Relaxed structures from a DFT study of these cases:
- a 2-atom Re cluster on hydroxylated α-Al2O3(0001), with 15.3 bridging OH per nm²
- a single Re adatom on hydroxylated α-Al2O3(0001), with 15.3 bridging OH per nm²
- a 3-atom Re cluster on hydroxylated α-Al2O3(0001), with 15.3 bridging OH per nm²
- a 4-atom Re cluster on hydroxylated α-Al2O3(0001), with 15.3 bridging OH per nm²
- a 5-atom Re cluster on hydroxylated α-Al2O3(0001), with 15.3 bridging OH per nm²
- a 6-atom Re cluster on hydroxylated α-Al2O3(0001), with 15.3 bridging OH per nm²

They can include metastable forms and reference structures, such as a clean host or a free molecule. Learned potentials proposed many of the starting structures, and made any amorphous part.

A slab (Al49H21O84Re6, net moment 2 μB), relaxed in r2SCAN+rVV10 with the first 35 atoms held:
160
Lattice="12.5758 0 0 -6.2879 10.891 0 0 0 26" pbc="T T F"
Al 0.001 0 2
Al 8.085 1.556 2
Al 3.594 3.112 2
Al -0.897 4.668 2
Al 7.187 6.224 2
Al 2.696 7.78 2
Al -1.796 9.336 2
O 11.002 0.59 2.137
O 1.299 1.069 2.137
O 3.871 1.453 2.137
O 6.511 2.146 2.137
O 9.383 2.625 2.137
O -0.621 3.009 2.137
O 2.019 3.702 2.137
O 4.892 4.181 2.137
O 7.464 4.565 2.137
O -2.472 5.258 2.137
O 0.401 5.737 2.137
O 2.972 6.121 2.137
O 5.612 6.814 2.137
O -4.091 7.293 2.137
O -1.519 7.677 2.137
O 1.121 8.369 2.137
O 3.994 8.848 2.137
O 6.565 9.233 2.137
O -3.37 9.925 2.137
O -0.498 10.404 2.137
O 2.074 10.788 2.137
Al 5.39 1.038 3.002
Al 0.899 2.594 3.002
Al 8.984 4.149 3.002
Al 4.492 5.705 3.002
Al 0.001 7.261 3.002
Al -4.49 8.817 3.002
Al 3.594 10.373 3.002
Al 2.699 0.52 3.278
Al 10.78 2.076 3.277
Al 6.287 3.631 3.282
Al 1.798 5.186 3.283
Al -2.692 6.743 3.279
Al 5.389 8.297 3.28
Al 0.898 9.853 3.278
O 4.281 0.065 4.272
O 6.788 0.561 4.274
O 9.597 0.938 4.282
O -0.213 1.623 4.272
O 2.299 2.114 4.282
O 5.108 2.49 4.278
O 7.865 3.184 4.28
O 10.382 3.67 4.283
O 0.613 4.04 4.285
O 3.379 4.73 4.282
O 5.891 5.232 4.29
O 8.7 5.603 4.29
O -1.115 6.282 4.283
O 1.397 6.776 4.276
O 4.212 7.152 4.28
O 6.973 7.839 4.282
O -3.094 8.329 4.275
O -0.284 8.705 4.274
O 2.473 9.404 4.268
O 4.989 9.904 4.277
O -4.771 10.27 4.273
Al 0.008 0.005 5.132
Al 8.073 1.557 5.149
Al 2.687 7.779 5.143
Al -1.789 9.33 5.147
Al 3.6 3.11 5.161
Al -0.897 4.665 5.16
Al 7.187 6.225 5.163
Al 5.389 1.032 5.612
Al 0.907 2.595 5.614
Al 8.971 4.164 5.607
Al 4.487 5.701 5.619
Al -0.004 7.248 5.618
Al -4.479 8.814 5.605
Al 3.587 10.383 5.605
O 3.779 8.731 6.409
O 6.552 9.433 6.418
O -3.157 9.809 6.423
O 8.361 0.125 6.458
O 11.211 0.53 6.46
O 1.103 0.972 6.476
O 3.873 1.676 6.458
O 6.691 2.031 6.47
O 9.171 2.531 6.451
O -0.615 3.199 6.485
O 2.21 3.583 6.474
O 4.71 4.076 6.474
O 7.456 4.795 6.474
O -2.283 5.123 6.484
O 0.219 5.61 6.47
O 2.972 6.337 6.465
O 5.806 6.715 6.504
O 8.289 7.193 6.506
O -1.522 7.881 6.465
O 1.299 8.245 6.459
O -0.67 10.289 6.454
Al 10.713 2.09 7.315
Al 5.332 8.311 7.325
Al 2.727 0.506 7.375
Al 6.284 3.626 7.406
Al 1.811 5.176 7.409
Al -2.673 6.723 7.419
Al 0.9 9.84 7.39
Al 8.049 1.564 7.732
Al 3.568 3.118 7.746
Al -0.889 4.664 7.744
Al 7.176 6.23 7.75
Al 2.668 7.785 7.719
Al -1.805 9.341 7.716
Al -6.267 10.871 7.69
O 5.072 9.783 8.393
O -4.697 10.363 8.415
O 9.632 1.107 8.537
O 6.944 0.432 8.614
O 2.44 1.972 8.612
O 5.117 2.657 8.571
O 7.661 3.091 8.624
O -1.971 3.473 8.605
O 0.646 4.193 8.581
O 3.178 4.645 8.633
O 6.041 5.127 8.628
O 8.715 5.749 8.588
O -1.318 6.177 8.637
O 1.554 6.66 8.611
O 4.232 7.356 8.565
O -2.949 8.219 8.582
H 7.655 8.366 8.552
O -0.271 8.866 8.562
O 2.274 9.318 8.595
H 3.02 9.939 8.605
O -2.197 10.867 8.598
H 4.85 0.579 8.652
H 8.401 3.717 8.667
H 3.933 5.256 8.682
H -0.576 6.803 8.694
O 6.869 7.807 8.773
H 0.521 1.941 8.931
O -0.254 1.336 9.011
H 5.016 9.684 9.382
H -4.553 10.357 9.387
H 7.301 0.153 9.462
H 9.78 1.275 9.472
H 2.757 1.652 9.464
H 5.278 2.841 9.496
H -1.634 3.193 9.459
H 0.818 4.434 9.492
H 6.366 4.853 9.489
H 8.906 5.966 9.503
H 1.918 6.414 9.466
H 4.324 7.666 9.48
H -2.732 8.069 9.507
H -0.119 9.091 9.48
Re 6.6 8.684 10.781
Re -0.116 0.213 10.901
Re 4.673 9.525 11.982
Re -4.566 10.115 12.126
Re 6.505 8.601 13.225
Re 12.374 0.07 13.337

A slab (Al49H21O84Re6, net moment 2 μB), relaxed in r2SCAN+rVV10 with the first 35 atoms held:
160
Lattice="12.5758 0 0 -6.2879 10.891 0 0 0 26" pbc="T T F"
Al 0.001 0 2
Al 8.085 1.556 2
Al 3.594 3.112 2
Al -0.897 4.668 2
Al 7.187 6.224 2
Al 2.696 7.78 2
Al -1.796 9.336 2
O 11.002 0.59 2.137
O 1.299 1.069 2.137
O 3.871 1.453 2.137
O 6.511 2.146 2.137
O 9.383 2.625 2.137
O -0.621 3.009 2.137
O 2.019 3.702 2.137
O 4.892 4.181 2.137
O 7.464 4.565 2.137
O -2.472 5.258 2.137
O 0.401 5.737 2.137
O 2.972 6.121 2.137
O 5.612 6.814 2.137
O -4.091 7.293 2.137
O -1.519 7.677 2.137
O 1.121 8.369 2.137
O 3.994 8.848 2.137
O 6.565 9.233 2.137
O -3.37 9.925 2.137
O -0.498 10.404 2.137
O 2.074 10.788 2.137
Al 5.39 1.038 3.002
Al 0.899 2.594 3.002
Al 8.984 4.149 3.002
Al 4.492 5.705 3.002
Al 0.001 7.261 3.002
Al -4.49 8.817 3.002
Al 3.594 10.373 3.002
Al 2.697 0.521 3.278
Al 10.778 2.076 3.275
Al 6.289 3.63 3.285
Al 1.799 5.186 3.28
Al -2.693 6.74 3.278
Al 5.39 8.298 3.28
Al 0.9 9.854 3.279
O 4.28 0.064 4.282
O 6.785 0.557 4.286
O 9.589 0.931 4.276
O -0.223 1.625 4.261
O 2.303 2.117 4.276
O 5.104 2.487 4.288
O 7.864 3.178 4.283
O 10.379 3.669 4.273
O 0.616 4.044 4.277
O 3.381 4.734 4.285
O 5.89 5.232 4.293
O 8.7 5.6 4.28
O -1.109 6.286 4.273
O 1.404 6.781 4.278
O 4.216 7.154 4.289
O 6.97 7.841 4.279
O -3.095 8.34 4.281
O -0.276 8.717 4.276
O 2.479 9.398 4.28
O 4.987 9.892 4.268
O -4.775 10.264 4.277
Al 12.564 0.004 5.127
Al -1.786 9.329 5.142
Al 8.082 1.555 5.161
Al 3.595 3.115 5.162
Al -0.901 4.665 5.15
Al 7.195 6.225 5.158
Al 2.699 7.775 5.157
Al 5.392 1.035 5.622
Al 0.89 2.609 5.598
Al 8.977 4.143 5.611
Al 4.5 5.703 5.627
Al 0.014 7.252 5.61
Al -4.492 8.822 5.605
Al 3.575 10.374 5.606
O 11.172 0.478 6.443
O 1.083 0.969 6.403
O -1.51 7.893 6.425
O 6.543 9.429 6.445
O 8.351 0.116 6.469
O 3.873 1.649 6.491
O 6.692 2.03 6.478
O 9.19 2.515 6.463
O -0.627 3.232 6.452
O 2.215 3.578 6.467
O 4.713 4.066 6.481
O 7.459 4.788 6.47
O -2.283 5.137 6.452
O 0.227 5.622 6.463
O 2.984 6.339 6.476
O 5.806 6.716 6.522
O 8.285 7.186 6.466
O 1.314 8.25 6.468
O 3.8 8.743 6.463
O -3.16 9.843 6.463
O -0.69 10.307 6.508
Al 2.628 0.533 7.323
Al 10.77 2.076 7.387
Al 6.294 3.623 7.417
Al 1.81 5.17 7.402
Al -2.673 6.714 7.37
Al 5.355 8.315 7.385
Al 0.914 9.842 7.415
Al 12.524 0.027 7.682
Al 8.056 1.566 7.74
Al -0.904 4.674 7.723
Al 7.191 6.218 7.738
Al 2.679 7.785 7.733
Al -1.786 9.318 7.703
Al 3.586 3.108 7.752
H 7.62 8.416 8.411
O -4.777 10.45 8.416
O -2.946 8.192 8.459
O -0.254 8.838 8.549
O 6.931 0.428 8.631
O 9.604 1.092 8.563
O -0.434 1.538 8.591
O 2.462 1.947 8.567
H 0.315 2.154 8.642
O 5.126 2.648 8.591
O 7.667 3.094 8.63
O -2.047 3.553 8.596
O 0.634 4.19 8.565
O 3.174 4.631 8.639
O 6.057 5.128 8.642
O 8.728 5.751 8.566
O -1.311 6.192 8.609
O 1.566 6.651 8.618
O 4.244 7.348 8.597
O 2.286 9.31 8.63
O 5.152 9.774 8.586
H 8.423 3.705 8.666
H 3.932 5.237 8.693
H -0.577 6.826 8.655
H 3.035 9.931 8.656
O 6.919 7.808 8.751
H 4.851 0.462 8.948
O -2.184 10.718 8.929
H -1.699 3.281 9.449
H -2.843 8.009 9.425
H -4.74 10.508 9.407
H 7.304 0.152 9.474
H 9.791 1.303 9.479
H 2.546 1.712 9.498
H 5.27 2.882 9.509
H 0.795 4.418 9.481
H 6.425 4.843 9.484
H 8.921 6.003 9.477
H 1.93 6.381 9.465
H 4.339 7.666 9.498
H -0.122 8.979 9.488
H 5.435 9.658 9.506
Re 7.675 8.379 10.793
Re -3.012 9.96 10.832
Re -5.081 10.488 11.966
Re -2.921 7.888 12.112
Re 7.603 8.415 13.221
Re -3.098 9.978 13.261

A slab (Al49H21O84Re6, net moment 2 μB), relaxed in r2SCAN+rVV10 with the first 35 atoms held:
160
Lattice="12.5758 0 0 -6.2879 10.891 0 0 0 26" pbc="T T F"
Al 0.001 0 2
Al 8.085 1.556 2
Al 3.594 3.112 2
Al -0.897 4.668 2
Al 7.187 6.224 2
Al 2.696 7.78 2
Al -1.796 9.336 2
O 11.002 0.59 2.137
O 1.299 1.069 2.137
O 3.871 1.453 2.137
O 6.511 2.146 2.137
O 9.383 2.625 2.137
O -0.621 3.009 2.137
O 2.019 3.702 2.137
O 4.892 4.181 2.137
O 7.464 4.565 2.137
O -2.472 5.258 2.137
O 0.401 5.737 2.137
O 2.972 6.121 2.137
O 5.612 6.814 2.137
O -4.091 7.293 2.137
O -1.519 7.677 2.137
O 1.121 8.369 2.137
O 3.994 8.848 2.137
O 6.565 9.233 2.137
O -3.37 9.925 2.137
O -0.498 10.404 2.137
O 2.074 10.788 2.137
Al 5.39 1.038 3.002
Al 0.899 2.594 3.002
Al 8.984 4.149 3.002
Al 4.492 5.705 3.002
Al 0.001 7.261 3.002
Al -4.49 8.817 3.002
Al 3.594 10.373 3.002
Al 2.699 0.521 3.278
Al 10.778 2.077 3.28
Al 6.288 3.63 3.283
Al 1.797 5.186 3.283
Al -2.693 6.742 3.282
Al 5.391 8.296 3.278
Al 0.898 9.855 3.28
O 4.28 0.065 4.276
O 6.789 0.561 4.274
O 9.597 0.934 4.282
O -0.217 1.626 4.273
O 2.297 2.116 4.276
O 5.107 2.489 4.278
O 7.869 3.181 4.282
O 10.384 3.672 4.284
O 0.61 4.044 4.287
O 3.378 4.729 4.281
O 5.89 5.228 4.284
O 8.701 5.603 4.287
O -1.114 6.288 4.285
O 1.397 6.78 4.279
O 4.21 7.153 4.278
O 6.973 7.839 4.28
O -3.092 8.333 4.279
O -0.283 8.709 4.28
O 2.475 9.401 4.272
O 4.989 9.9 4.273
O -4.772 10.269 4.267
Al 0.005 0.003 5.118
Al 2.691 7.779 5.14
Al 8.078 1.557 5.157
Al 3.598 3.104 5.159
Al -0.902 4.67 5.165
Al 7.191 6.218 5.161
Al -1.79 9.335 5.152
Al 5.395 1.035 5.616
Al 0.899 2.603 5.608
Al 8.977 4.155 5.619
Al 4.485 5.689 5.61
Al -0.004 7.258 5.622
Al -4.479 8.815 5.603
Al 3.582 10.385 5.606
O 3.792 8.735 6.428
O 6.557 9.443 6.419
O -3.169 9.815 6.437
O 8.354 0.116 6.459
O 11.203 0.507 6.468
O 1.11 0.973 6.451
O 3.872 1.676 6.46
O 6.698 2.03 6.471
O 9.191 2.519 6.461
O -0.618 3.216 6.492
O 2.206 3.584 6.47
O 4.71 4.071 6.473
O 7.461 4.796 6.478
O -2.289 5.144 6.48
O 0.215 5.622 6.476
O 2.967 6.333 6.456
O 5.799 6.698 6.479
O 8.28 7.198 6.499
O -1.521 7.894 6.474
O 1.304 8.254 6.479
O -0.671 10.295 6.468
Al 5.36 8.281 7.307
Al 2.719 0.512 7.386
Al 10.752 2.095 7.385
Al 6.294 3.623 7.407
Al 1.802 5.167 7.403
Al -2.692 6.74 7.42
Al 0.904 9.852 7.412
Al 0.025 0.009 7.65
Al 8.077 1.562 7.736
Al 3.574 3.119 7.74
Al -0.909 4.691 7.749
Al 2.672 7.757 7.706
Al -1.813 9.354 7.718
Al 7.154 6.247 7.752
O 9.649 1.112 8.531
O 4.225 7.326 8.548
O 5.138 9.746 8.478
O -4.74 10.404 8.459
O 6.962 0.436 8.627
O 2.425 1.988 8.59
O 5.118 2.651 8.571
O 7.662 3.089 8.623
O -2.046 3.551 8.587
O 0.627 4.196 8.582
O 3.172 4.642 8.628
O 6.031 5.123 8.62
O 8.688 5.794 8.601
O -1.329 6.206 8.642
O 1.554 6.648 8.618
O -2.967 8.24 8.586
H 7.577 8.387 8.598
O -0.284 8.89 8.6
O 2.344 9.317 8.555
H 4.223 10.085 8.561
O -2.209 10.876 8.607
H 4.821 0.609 8.652
H 0.425 2.121 8.694
H 8.412 3.704 8.664
H 3.926 5.254 8.671
H -0.59 6.834 8.702
O 6.758 7.851 8.693
O -0.34 1.504 8.77
H -4.688 10.533 9.431
H 7.271 0.282 9.526
H 9.81 1.024 9.489
H 2.677 1.698 9.474
H 5.277 2.845 9.495
H -1.89 3.321 9.506
H 0.8 4.427 9.495
H 6.358 4.864 9.485
H 8.858 6.015 9.517
H 1.93 6.372 9.459
H 4.297 7.584 9.483
H -2.714 8.052 9.492
H -0.221 9.21 9.502
H 2.297 9.38 9.52
Re 5.929 9.233 10.494
Re 12.15 0.732 10.875
Re 4.077 10.257 11.723
Re -5.116 10.251 12.08
Re 5.671 8.835 12.903
Re 11.92 0.302 13.304

A slab (Al49H21O84Re6, net moment 2 μB), relaxed in r2SCAN+rVV10 with the first 35 atoms held:
160
Lattice="12.5758 0 0 -6.2879 10.891 0 0 0 26" pbc="T T F"
Al 0.001 0 2
Al 8.085 1.556 2
Al 3.594 3.112 2
Al -0.897 4.668 2
Al 7.187 6.224 2
Al 2.696 7.78 2
Al -1.796 9.336 2
O 11.002 0.59 2.137
O 1.299 1.069 2.137
O 3.871 1.453 2.137
O 6.511 2.146 2.137
O 9.383 2.625 2.137
O -0.621 3.009 2.137
O 2.019 3.702 2.137
O 4.892 4.181 2.137
O 7.464 4.565 2.137
O -2.472 5.258 2.137
O 0.401 5.737 2.137
O 2.972 6.121 2.137
O 5.612 6.814 2.137
O -4.091 7.293 2.137
O -1.519 7.677 2.137
O 1.121 8.369 2.137
O 3.994 8.848 2.137
O 6.565 9.233 2.137
O -3.37 9.925 2.137
O -0.498 10.404 2.137
O 2.074 10.788 2.137
Al 5.39 1.038 3.002
Al 0.899 2.594 3.002
Al 8.984 4.149 3.002
Al 4.492 5.705 3.002
Al 0.001 7.261 3.002
Al -4.49 8.817 3.002
Al 3.594 10.373 3.002
Al 2.699 0.519 3.282
Al 10.78 2.078 3.279
Al 6.286 3.631 3.283
Al 1.798 5.184 3.282
Al -2.693 6.744 3.284
Al 5.392 8.295 3.277
Al 0.896 9.854 3.28
O 4.28 0.062 4.283
O 6.794 0.557 4.281
O 9.594 0.935 4.28
O -0.218 1.623 4.277
O 2.296 2.11 4.28
O 5.107 2.485 4.28
O 7.868 3.183 4.282
O 10.383 3.672 4.282
O 0.614 4.042 4.281
O 3.38 4.725 4.277
O 5.891 5.227 4.283
O 8.699 5.604 4.288
O -1.115 6.289 4.283
O 1.395 6.783 4.271
O 4.211 7.153 4.272
O 6.974 7.841 4.279
O -3.092 8.335 4.285
O -0.284 8.711 4.283
O 2.475 9.406 4.27
O 4.991 9.901 4.274
O -4.771 10.268 4.273
Al 0.007 0.003 5.128
Al 8.081 1.563 5.144
Al 2.691 7.777 5.126
Al 3.596 3.104 5.162
Al -0.895 4.67 5.157
Al 7.185 6.224 5.16
Al -1.793 9.333 5.168
Al 5.385 1.031 5.62
Al 0.904 2.59 5.615
Al 8.979 4.164 5.617
Al 4.487 5.692 5.613
Al -0.004 7.262 5.621
Al -4.477 8.814 5.611
Al 3.589 10.38 5.596
O 2.949 6.32 6.429
O 3.787 8.729 6.41
O 6.554 9.433 6.428
O 8.382 0.114 6.492
O 11.172 0.503 6.47
O 1.1 0.952 6.465
O 3.867 1.67 6.469
O 6.699 2.028 6.465
O 9.195 2.523 6.465
O -0.613 3.229 6.473
O 2.205 3.576 6.469
O 4.709 4.068 6.469
O 7.458 4.793 6.475
O -2.286 5.149 6.476
O 0.219 5.626 6.468
O 5.806 6.709 6.471
O 8.285 7.198 6.504
O -1.519 7.899 6.477
O 1.311 8.262 6.466
O -3.175 9.811 6.466
O -0.669 10.295 6.477
Al 5.339 8.302 7.33
Al 2.707 0.504 7.416
Al 10.78 2.115 7.359
Al 6.283 3.627 7.408
Al 1.802 5.159 7.408
Al -2.688 6.747 7.422
Al 0.905 9.845 7.412
Al 8.05 1.563 7.705
Al 3.569 3.112 7.743
Al -0.899 4.711 7.736
Al 7.157 6.241 7.746
Al 2.674 7.731 7.675
Al 6.286 10.846 7.666
Al -1.788 9.354 7.755
H 3.217 9.819 8.419
O 4.228 7.259 8.475
O 5.097 9.762 8.504
O -4.763 10.416 8.528
O 6.995 0.42 8.623
O 2.42 1.987 8.608
O 5.12 2.647 8.57
O 7.671 3.091 8.614
O -2.016 3.573 8.606
H 8.388 3.748 8.634
O 0.624 4.2 8.579
O 3.167 4.637 8.619
O 6.034 5.118 8.609
O 8.697 5.781 8.588
O -1.319 6.218 8.633
O 1.544 6.662 8.593
O -2.947 8.237 8.61
H 7.577 8.379 8.648
O -0.228 8.885 8.58
O 2.415 9.296 8.622
O -2.208 10.876 8.625
H 4.825 0.604 8.679
O 9.616 1.239 8.685
O -0.454 1.458 8.683
H 3.907 5.266 8.666
H -0.578 6.846 8.679
O 6.777 7.811 8.724
H 0.324 2.032 8.831
H 9.405 1.848 9.414
H 7.302 0.195 9.512
H 2.718 1.708 9.479
H 5.29 2.829 9.495
H -1.695 3.364 9.489
H 0.81 4.431 9.49
H 6.301 4.896 9.504
H 8.873 5.967 9.511
H 1.837 6.478 9.491
H 4.231 7.449 9.45
H -2.67 8.025 9.505
H 0.017 8.995 9.509
H -4.73 10.546 9.487
Re 11.039 0.27 10.293
Re 5.672 8.905 10.402
H 1.369 8.916 10.938
Re 3.073 9.295 10.89
Re 6.161 10.446 12.116
Re 10.025 0.004 12.45
Re 4.638 8.58 12.551

A slab (Al49H21O84Re6, net moment 2 μB), relaxed in PBEsol with the first 35 atoms held:
160
Lattice="12.5758 0 0 -6.2879 10.891 0 0 0 26" pbc="T T F"
Al 0.001 0 2
Al 8.085 1.556 2
Al 3.594 3.112 2
Al -0.897 4.668 2
Al 7.187 6.224 2
Al 2.696 7.78 2
Al -1.796 9.336 2
O 11.002 0.59 2.137
O 1.299 1.069 2.137
O 3.871 1.453 2.137
O 6.511 2.146 2.137
O 9.383 2.625 2.137
O -0.621 3.009 2.137
O 2.019 3.702 2.137
O 4.892 4.181 2.137
O 7.464 4.565 2.137
O -2.472 5.258 2.137
O 0.401 5.737 2.137
O 2.972 6.121 2.137
O 5.612 6.814 2.137
O -4.091 7.293 2.137
O -1.519 7.677 2.137
O 1.121 8.369 2.137
O 3.994 8.848 2.137
O 6.565 9.233 2.137
O -3.37 9.925 2.137
O -0.498 10.404 2.137
O 2.074 10.788 2.137
Al 5.39 1.038 3.002
Al 0.899 2.594 3.002
Al 8.984 4.149 3.002
Al 4.492 5.705 3.002
Al 0.001 7.261 3.002
Al -4.49 8.817 3.002
Al 3.594 10.373 3.002
Al 2.699 0.521 3.29
Al 10.778 2.077 3.292
Al 6.288 3.629 3.296
Al 1.797 5.186 3.295
Al -2.693 6.742 3.294
Al 5.391 8.296 3.29
Al 0.898 9.855 3.292
O 4.278 0.067 4.286
O 6.787 0.559 4.284
O 9.599 0.934 4.292
O -0.218 1.628 4.283
O 2.295 2.113 4.287
O 5.11 2.488 4.288
O 7.867 3.183 4.292
O 10.383 3.67 4.294
O 0.613 4.044 4.296
O 3.377 4.73 4.29
O 5.889 5.225 4.294
O 8.703 5.603 4.296
O -1.115 6.29 4.294
O 1.396 6.778 4.289
O 4.213 7.151 4.288
O 6.971 7.84 4.29
O -3.094 8.331 4.29
O -0.28 8.709 4.29
O 2.473 9.404 4.282
O 4.987 9.897 4.283
O -4.769 10.269 4.278
Al 0.005 0.003 5.131
Al 8.077 1.557 5.171
Al 3.598 3.103 5.172
Al -0.901 4.671 5.178
Al 7.191 6.218 5.174
Al 2.692 7.779 5.151
Al -1.79 9.335 5.165
Al 5.394 1.034 5.63
Al 0.898 2.602 5.621
Al 8.977 4.154 5.632
Al 4.484 5.687 5.622
Al -0.005 7.259 5.635
Al -4.48 8.815 5.616
Al 3.582 10.387 5.619
O 3.791 8.732 6.44
O 6.554 9.442 6.436
O 8.35 0.115 6.474
O 11.207 0.509 6.484
O 1.112 0.971 6.473
O 3.87 1.676 6.479
O 6.699 2.028 6.492
O 9.191 2.518 6.48
O -0.618 3.218 6.511
O 2.207 3.583 6.488
O 4.711 4.069 6.49
O 7.461 4.797 6.495
O -2.288 5.146 6.499
O 0.216 5.622 6.493
O 2.966 6.332 6.472
O 5.799 6.695 6.499
O 8.278 7.198 6.521
O -1.523 7.896 6.491
O 1.304 8.254 6.499
O -3.171 9.816 6.459
O -0.669 10.294 6.487
Al 5.358 8.278 7.324
Al 2.718 0.512 7.413
Al 10.752 2.097 7.407
Al 6.295 3.621 7.426
Al 1.802 5.166 7.423
Al -2.693 6.741 7.44
Al 0.905 9.852 7.436
Al 0.024 0.009 7.678
Al 2.672 7.752 7.731
Al -1.813 9.358 7.745
Al 8.08 1.561 7.768
Al 3.574 3.12 7.767
Al -0.91 4.695 7.776
Al 7.152 6.247 7.781
O 5.118 9.741 8.492
O -4.74 10.393 8.495
O 9.659 1.108 8.558
O 2.41 1.99 8.622
O 5.121 2.633 8.598
O 10.517 3.555 8.615
O 0.63 4.183 8.611
O 8.69 5.781 8.63
O 4.227 7.31 8.579
O -2.979 8.241 8.616
H 7.593 8.411 8.629
O -0.281 8.874 8.629
O 2.359 9.323 8.578
H 4.181 10.076 8.566
O -2.204 10.887 8.64
O 6.959 0.431 8.666
H 4.837 0.633 8.666
H 0.46 2.131 8.732
O 7.665 3.098 8.654
H 8.433 3.716 8.678
O 3.178 4.651 8.66
O 6.024 5.118 8.653
H 3.945 5.271 8.689
O -1.327 6.217 8.674
O 1.548 6.643 8.652
H -0.578 6.858 8.718
O 6.759 7.865 8.733
O -0.329 1.516 8.813
H 9.854 0.957 9.522
H 2.687 1.671 9.499
H 5.284 2.859 9.524
H -1.876 3.29 9.53
H 0.804 4.452 9.524
H 6.407 4.823 9.496
H 8.865 6.03 9.548
H 1.976 6.338 9.471
H 4.3 7.619 9.516
H -2.681 8.027 9.514
H -0.21 9.226 9.53
H -4.728 10.532 9.485
H 7.318 0.257 9.556
H 2.339 9.406 9.558
Re 5.905 9.229 10.481
Re 12.129 0.728 10.875
Re 4.03 10.258 11.684
Re -5.163 10.233 12.104
Re 5.602 8.822 12.881
Re 11.853 0.282 13.298

A slab (Al49H21O84Re6), relaxed in rev-vdW-DF2 with the first 35 atoms held:
160
Lattice="12.5758 0 0 -6.2879 10.891 0 0 0 26" pbc="T T F"
Al 0.001 0 2
Al 8.085 1.556 2
Al 3.594 3.112 2
Al -0.897 4.668 2
Al 7.187 6.224 2
Al 2.696 7.78 2
Al -1.796 9.336 2
O 11.002 0.59 2.137
O 1.299 1.069 2.137
O 3.871 1.453 2.137
O 6.511 2.146 2.137
O 9.383 2.625 2.137
O -0.621 3.009 2.137
O 2.019 3.702 2.137
O 4.892 4.181 2.137
O 7.464 4.565 2.137
O -2.472 5.258 2.137
O 0.401 5.737 2.137
O 2.972 6.121 2.137
O 5.612 6.814 2.137
O -4.091 7.293 2.137
O -1.519 7.677 2.137
O 1.121 8.369 2.137
O 3.994 8.848 2.137
O 6.565 9.233 2.137
O -3.37 9.925 2.137
O -0.498 10.404 2.137
O 2.074 10.788 2.137
Al 5.39 1.038 3.002
Al 0.899 2.594 3.002
Al 8.984 4.149 3.002
Al 4.492 5.705 3.002
Al 0.001 7.261 3.002
Al -4.49 8.817 3.002
Al 3.594 10.373 3.002
Al 2.7 0.521 3.298
Al 10.778 2.077 3.3
Al 6.288 3.63 3.303
Al 1.797 5.186 3.303
Al -2.693 6.742 3.302
Al 5.391 8.296 3.298
Al 0.897 9.855 3.3
O 4.278 0.066 4.296
O 6.789 0.558 4.294
O 9.598 0.936 4.302
O -0.219 1.627 4.292
O 2.297 2.114 4.296
O 5.109 2.49 4.298
O 7.866 3.182 4.302
O 10.384 3.669 4.304
O 0.613 4.045 4.306
O 3.376 4.729 4.301
O 5.891 5.225 4.304
O 8.702 5.604 4.306
O -1.116 6.289 4.304
O 1.397 6.778 4.299
O 4.212 7.154 4.298
O 6.97 7.839 4.3
O -3.092 8.331 4.299
O -0.281 8.71 4.3
O 2.473 9.402 4.292
O 4.989 9.897 4.292
O -4.77 10.271 4.287
Al 0.005 0.003 5.145
Al 8.078 1.557 5.186
Al 3.598 3.104 5.187
Al -0.902 4.67 5.192
Al 7.19 6.218 5.188
Al 2.691 7.779 5.167
Al -1.79 9.335 5.18
Al 5.394 1.034 5.645
Al 0.899 2.603 5.637
Al 8.977 4.154 5.648
Al 4.484 5.689 5.639
Al -4.48 8.814 5.632
Al 3.581 10.386 5.635
Al -0.005 7.258 5.651
O 8.352 0.114 6.498
O 11.202 0.508 6.506
O 1.112 0.972 6.491
O 3.871 1.675 6.499
O 6.697 2.031 6.511
O 9.193 2.518 6.5
O -0.618 3.216 6.532
O 2.206 3.586 6.508
O 4.712 4.07 6.512
O 7.46 4.795 6.517
O -2.289 5.147 6.519
O 0.217 5.622 6.515
O 2.965 6.331 6.495
O 5.797 6.699 6.517
O 8.282 7.197 6.539
O -1.523 7.893 6.513
O 1.302 8.255 6.518
O 3.793 8.735 6.465
O 6.555 9.441 6.456
O -3.171 9.818 6.476
O -0.669 10.294 6.507
Al 2.719 0.513 7.435
Al 10.753 2.095 7.433
Al 5.36 8.282 7.354
Al 6.295 3.622 7.455
Al 1.802 5.167 7.451
Al -2.692 6.74 7.468
Al 0.904 9.851 7.462
Al 0.024 0.011 7.702
Al 8.077 1.561 7.792
Al 3.574 3.12 7.793
Al -0.91 4.693 7.802
Al 7.153 6.248 7.806
Al 2.67 7.756 7.758
Al -1.814 9.355 7.772
O 5.125 9.749 8.535
O -4.739 10.394 8.519
O 9.654 1.097 8.588
O 5.12 2.637 8.63
O 10.518 3.553 8.648
O 0.629 4.182 8.641
O 4.226 7.312 8.605
O -2.98 8.242 8.646
O 2.353 9.323 8.616
H 4.194 10.089 8.607
O 6.952 0.437 8.689
H 4.837 0.622 8.711
O 2.415 1.991 8.652
O 7.668 3.095 8.686
H 8.429 3.716 8.723
O 3.178 4.649 8.691
O 6.02 5.124 8.682
H 3.941 5.268 8.731
O 8.69 5.779 8.66
O -1.325 6.212 8.705
O 1.542 6.649 8.68
H 7.593 8.403 8.66
O -0.283 8.875 8.66
O -2.204 10.882 8.669
O -0.334 1.511 8.833
H 0.444 2.134 8.76
H -0.577 6.848 8.764
O 6.764 7.857 8.756
H 2.682 1.693 9.54
H 1.929 6.368 9.525
H 4.302 7.585 9.549
H -4.696 10.532 9.502
H 7.265 0.275 9.597
H 9.823 1.028 9.559
H 5.279 2.841 9.562
H -1.881 3.316 9.572
H 0.802 4.425 9.562
H 6.363 4.856 9.55
H 8.862 6.014 9.584
H -2.715 8.052 9.56
H -0.22 9.199 9.572
H 2.29 9.369 9.595
Re 5.911 9.231 10.556
Re 12.143 0.744 10.948
Re 4.047 10.256 11.793
Re -5.122 10.245 12.163
Re 5.639 8.833 12.981
Re 11.905 0.311 13.394
